Calculated properties

TASK run on In_Al defect near the interface between amorphous Al₂O₃ and the amorphous In₃GaZn₂O₈ beneath it, a-Al₂O₃ side, 0.3 Å from interface 1, site with 4 O nearest neighbors (remark: one site in one model; one charge is only metastable; the glass itself may hold the carrier; a charge may be bound only by the small cell; the same calculation in HSE06 missed its lab check) finished: defect level (+1/0) above EV of a-In₃GaZn₂O₈ = -0.25 eV
r2SCAN on HSE06 geometries run on elemental silicon-I, S–Zn complex (S(Si)–Zn(Si)), charge +1, spin 1/2, about Cs symmetry, nucleus: Si with 4 Si at 2.35 to 2.37 Å, 2.36 Å from the atom with the most spin, mean of 2 alike (remark: probably depends on the cell's size; the isotropic part lacks core polarization) finished: isotropic part of the ²⁹Si hyperfine tensor = -9.02 MHz, silicon-29 dipolar hyperfine coupling constant (A∥ − A_iso)/2 = -4.57 MHz
DD-PBE0 on HSE06 geometries run on zinc-blende GaAs in F-43m, interstitial Fe, charge +2, spin 2, about C3v symmetry, nucleus: As with 1 Fe at 2.48 Å and 4 Ga at 2.51 to 2.55 Å, 2.48 Å from the atom with the most spin, mean of 3 alike finished: quadrupole coupling constant e²qQ/h of ⁷⁵As = -21.8 MHz, spin-up minus spin-down electron count in the atom's Voronoi cell = 0.110 electrons
HSE06 hybrid DFT run on α-aluminum(III) oxide, Hf–N complex (Hf(Al)–N(O)), charge -1, spin 1/2, about C1 symmetry, nucleus: Al with 6 O at 1.85 to 2.00 Å, 3.46 Å from the atom with the most spin (remark: the isotropic part lacks core polarization) finished: a_iso(²⁷Al) = 22.6 MHz, axial part b of the aluminum-27 hyperfine interaction (A∥ = A_iso + 2b) = 1.32 MHz
r2SCAN meta-GGA run on HfZrO4 in Pc, N on O's site next to Y on Zr's site, polar orthorhombic phase, Hf and Zr in alternate (001) planes, charge 0, on the O site with 2 Hf at 2.04 to 2.13 Å and 1 Zr at 2.17 Å, atom: Hf with 6 O at 2.05 to 2.21 Å and 1 N at 2.14 Å, 2.1 Å from the defect finished: net Bader charge on Hf in the ground state = 2.58 e, shift in the QTAIM atomic charge of Hf from its value in the defect-free crystal = -0.08 e
r2SCAN meta-GGA run on H diffusion along the Σ5 (310)[001] symmetric tilt grain boundary in fcc Cu (remark: this method missed its lab check) finished: diffusion activation energy along [001], including any defect formation = 0.19 eV, diffusion activation energy along [1-30], including any defect formation = 0.22 eV, change in diffusion activation energy from bulk to boundary (direction of lowest activation energy) = -0.17 eV, difference between grain-boundary and bulk activation energies plus segregation energy (lowest-barrier direction) = -0.40 eV
r2SCAN+rVV10 run on a shorted capacitor of tetragonal (P4mm) PbTiO3 (001) between RuO2-ended SrRuO3(001) electrodes, 17 cation planes thick, ending in PbO, cubic perovskite SrRuO3 strained to fit the film, abrupt single-domain model, with La in place of all the outermost cations at its top interface, polarized away from the top interface, reached by spontaneous reversal from the opposite polarity (remark: not checked against measurements; sensitive to spin; carriers spilled into the film in r2SCAN+rVV10, so barriers and fields reflect a pinned band edge, not the interface; a band edge is near the Fermi level in r2SCAN+rVV10, so carriers may spill into the film in the reference capacitor) finished: shift of the top interface's electron barrier from the stoichiometric interface's (with the stoichiometric capacitor polarized the opposite way) = 0.75 eV
RPBE on r2SCAN geometries run on TaN in P-6m2, Cd migration by the vacancy mechanism, on Ta's site, paired with a vacancy of Ta (remark: the same calculation in r2SCAN missed its lab check) finished: activation energy of diffusion at a fixed vacancy concentration = 2.85 eV
RPBE run on cubic niobium(III) nitride in Fm-3m, tensile axis ∥ [221], all other σij = 0 (remark: the same calculation in r2SCAN missed its lab check; in r2SCAN the structure is unstable, or nearly so, even before it's strained; the functionals may not fail in the same way; earlier instabilities weren't tested) finished: ideal tensile strength (first maximum of the true stress) = 13.6 GPa
DD-RSH-CAM run on triclinic ordered GeSe₀.₇₅S₀.₂₅ in P-1, interstitial Pd atom (Pdᵢ), ordered alloy (remark: a lower state may be missing; a further charge may be stable; a charge may not be stable; this method missed its lab check) finished: most positive thermodynamically stable charge state = 2 e
r2SCAN+rVV10 run on 2H-MoS2 (P63/mmc) with Zr on 2% of the Mo sites (3.7×10²⁰ cm⁻³), bulk layered crystal, periodic array of neutral dopants, at the undoped r2SCAN+rVV10 lattice, site symmetry -6m2 (remark: not checked against measurements) finished: avg. NN bond length at the Zr atom = 2.511 Å, Zr off-center displacement = 0.00 Å, ⟨dNN⟩ of the replaced atom in the pure host = 2.405 Å
DFT (PBEsol) run on bare Ru(0001), band of the symmetric N-C stretch of CH3 bonded to N (one mode per cell) at the reacting site after the step SiMe3* → SiMe2* + Me* (earlier: SiMe3(NMe2) dissociates at its bond to NMe2), 1.0 nm² cell (remark: the product may have lower forms) finished: average length of the bonds undergoing the stretching vibration = 1.456 Å